First-principles data

A nearest-neighbor N_O–V_O pair in monoclinic HfO₂ (P2₁/c) (charge 0, spin 1/2, on the O site with 4 Hf at a mean 2.20 Å and the O site with 3 Hf at a mean 2.08 Å, about C1 symmetry, nucleus: Hf with 5 O at 2.07 to 2.17 Å and 1 N at 2.12 Å, 4.1 Å from the atom with the most spin) was studied in r2SCAN on HSE06 geometries (remark: hardly checked against measurements for such a metal; the orbital term is left out, and may be large; the isotropic part lacks core polarization), where its A_iso(¹⁷⁷Hf) equals 66.5 MHz and its axial hyperfine constant b of hafnium-177 with A∥ = a + 2b equals 5.99 MHz.